- ordered Ta0.5Nb0.5C in P-6: PET-OMAD-S (machine-learned potential) average volume per atom 12.0 Å^3/atom
- α-cesium lead triiodide, external pressure of 1 GPa: GW (G0W0@PBE) theoretical bandgap energy 1.83 eV